Compound; Space group; Functional; Net magnetic moment [μB per atom]
Ba8Mn8O23; Cm; r²SCAN+U; 0.00